{"compound": "(001)Ge/GeO2 structure", "system": "Ge atom (bonded to 3 Ge at 2.49 to 2.50 Å; 3.9 Å from the defect's centre; 0.6 Å into the Ge from the interface) at interstitial H (charge -1; 2.6 Å into the amorphous GeO2 from the interface) in a stack", "method": "HSE06 ΔSCF", "remark": "atoms' shifts narrowly missed their lab check; one small model of the interface; atoms move off their sites; the H stays a proton, with its electrons on the stack's own atoms", "Ge 2p core-level shift relative to the mean binding energy inside defect-free Ge [eV]": -1.08}